With HISS, we obtain for missing O atom near the interface of a SiO₂ film on Si(001) (0.0 Å into the Si from interface 1, total charge 0, reaction: among the atoms of Si-Si + HCl, a step that breaks Si-Si and Cl-H and forms Si-H, Si-H and Si-Cl) (remark: one path at one site in one model; a more direct path may be much lower; not checked against measurements) an energy of the transition state with respect to the neutral site plus free HCl of 2.16 eV.